Within PBEsol on HSE06 geometries, interstitial N in monoclinic ZrO2 [P21/c] (charge +2, spin 1/2, about C1 symmetry, nucleus: Zr with 7 O at 2.03 to 2.28 Å, 2.96 Å from the atom with the most spin) (remark: the isotropic part is numerically unsure by about 3 MHz; the isotropic part lacks core polarization) is found to have a ⁹¹Zr Fermi contact term A$_{iso}$ of -17.1 MHz.

Within HSE06, a La$_\text{Hf}$ center in ordered Hf$_{0.5}$Zr$_{0.5}$O$_{2}$ [No. 7] (polar orthorhombic phase, Hf and Zr in alternate (001) planes, charge +1, spin 1, about C1 symmetry, nucleus: Zr with 7 O at 2.03 to 2.28 Å, 7.62 Å from the atom with the most spin) (remark: a lower, rearranged state exists; the defect's images may have set the spin's place; the isotropic part is numerically unsure by about 3 MHz; the isotropic part lacks core polarization) is found to have a ⁹¹Zr Fermi contact term A$_{iso}$ of -7.18 MHz.